DFT results

Formula	Symmetry	Functional	Result	experiment
BrF5	I4	r²SCAN+rVV10	crystallographic density Dx 3.51 g/cm³; E_hull (compound itself excluded from the hull) 10 meV/atom; cohesive energy Ec 2.01 eV atom⁻¹	BrF5 (solid): density = 3.09 g/cm³
Na2TaWO6	I4/mmm	r2SCAN	volume 12.0 Å³ per atom	-
NpP2	I4mm	r2SCAN	ΔHf -0.99 eV atom⁻¹	-
KMgAlF6	F-43m, cubic	r2SCAN	ΔHf -3.71 eV atom⁻¹	-